compound; symmetry; system; theory; remark; maximum zone-center phonon frequency (no LO-TO splitting) [1/cm]
trigonal ScLaO3; P3m1, #156; -; SevenNet-0 (machine-learned potential); without LO-TO splitting; 589
tetragonal AlGaMgSe4; I-4, #82; -; SevenNet-0 (machine-learned potential); without LO-TO splitting; 330
trigonal Zn2NI; P3m1, #156; -; PET-OMAD-S+D3(BJ) (machine-learned potential); without LO-TO splitting; 633
cubic ordered MgTe0.25Se0.75; P-43m, #215; -; PBEsol; without LO-TO splitting; 312
orthorhombic AlAg; Pmmn, #59; +1.2% (010) biaxial strain; EAM (force field); "doubtful: it relaxed to a cell whose proportions differ from the given one's by over 8%; without LO-TO splitting"; 257
cubic AlNi3; Fm-3m, #225; -; MACE-MPA-0 (machine-learned potential); without LO-TO splitting; 301
trigonal AlIn5Sb6; P3m1, #156; -; PET-OMAD-S (machine-learned potential); without LO-TO splitting; 306
tetragonal ordered HgSe0.5Te0.5; P-4m2, #115; -1.5% uniaxial strain parallel to [001]; MACE-MPA-0 (machine-learned potential); without LO-TO splitting; 128
orthorhombic TeSiO4; Cmmm, #65; -; PBEsol; without LO-TO splitting; 753
zinc-blende Sn0.5Si0.5; -; -; PET-MAD-S 1.6+D3(BJ) (machine-learned potential); without LO-TO splitting; 343
hexagonal AlTi; P-6m2, #187; -1% (0001) biaxial strain; PET-OMat-S (machine-learned potential); without LO-TO splitting; 339
TiCo; Pm-3m; +0.75% biaxial strain in the (001) plane; PBEsol; without LO-TO splitting; 233
tetragonal CuAgCl2; P4/mmm, #123; -; PBE; without LO-TO splitting; 205
rhombohedral ordered Sc0.8Al0.2N; R-3m, #166; -; PBEsol; without LO-TO splitting; 689
tetragonal AgHf2; I4/mmm, #139; -; PBEsol; without LO-TO splitting; 162
trigonal Pb2Ge5C; P3m1, #156; -; MACE-MPA-0 (machine-learned potential); without LO-TO splitting; 383
NaLaSn2O6; P4/mmm; -; MACE-MPA-0 (machine-learned potential); without LO-TO splitting; 732
CaTi2GeO6; Fm-3m; -; PBEsol; without LO-TO splitting; 884
monoclinic Pb4C3Ge; Cm, #8; -; SevenNet-0 (machine-learned potential); without LO-TO splitting; 1398
tetragonal Ru6WTa; P4/mmm, #123; -; PET-OMat-S (machine-learned potential); without LO-TO splitting; 192
marcasite-type FeP2; Pnnm, #58; +4.5% (001) biaxial strain; r2SCAN; without LO-TO splitting; 427
rhombohedral PbSnSi6; R3m, #160; -; PBE; without LO-TO splitting; 430
trigonal ordered Sc0.25Al0.75N; P3m1, #156; -; PBE; without LO-TO splitting; 784
orthorhombic NbZr2HfO8; Pmm2, #25; -; MACE-MPA-0 (machine-learned potential); without LO-TO splitting; 646
LiScS2; R-3m; -3% biaxial strain in the (0001) plane; PBEsol; without LO-TO splitting; 386
tetragonal ZnBa3P2S; P4/mmm, #123; P = 1 GPa; PBE; without LO-TO splitting; 412
cubic AlCd2Mn; Fm-3m, #225; -; PET-OMat-S (machine-learned potential); without LO-TO splitting; 188
InLiCl4; -; 2D slab; PBE+D3(BJ); without LO-TO splitting; 342
Ir2Pd; I4/mmm; -; PBE; without LO-TO splitting; 188
ReMoS4; -; 2D slab, +0.5% uniaxial strain along the shortest lattice vector; MACE-MPA-0 (machine-learned potential); without LO-TO splitting; 439
tetragonal Pb3C2Ge; I-4m2, #119; -; PET-OMat-S (machine-learned potential); without LO-TO splitting; 436
rhombohedral ordered AlP0.5Sb0.5; R3m, #160; -; MACE-MPA-0 (machine-learned potential); without LO-TO splitting; 408